Simulation summary

formula  case  method  remark  ¹⁷O quadrupolar coupling constant C_Q [MHz]
amorphous InGaZnO4 generated with a cooling rate of 270 K/ps  O atom (bonded to 2 In and 1 Zn; 3.97 Å from the defect) at an O vacancy (charge +2; the missing O was bonded to 2 In and 1 Zn; nearest metals Zn at 2.0 Å, In at 2.0 Å, In at 2.6 Å, Ga at 3.1 Å and Ga at 3.2 Å)  HSE06 on r2SCAN geometries  such values missed their lab check; a learned potential made the glass  3.49